Computed values

reduced-density amorphous InGaZnO4 (ρ = 5.53 g cm⁻³), O vacancy with one H 3.2 Å away (charge 0; as H on metal; the missing O was bonded to 3 In and 1 Ga; the metals nearest to the vacant site are In at 1.9 Å, Zn at 2.1 Å, In at 2.3 Å, Ga at 3.0 Å and Ga at 3.5 Å) by LAK on r²SCAN geometries (remark: not checked against measurements; a learned potential made the glass; this form is never the stable one in HSE06) -> square root of the second central moment of the full EPR spectrum due to In, Ga and H hyperfine interactions 398.5 mT, rms EPR linewidth ΔB_rms (whole pattern, In, Ga and H hyperfine structure, top-contributing nucleus left out) 52.3 mT, spin participation number divided by the number of atoms in the cell (N ≈ 170) 0.047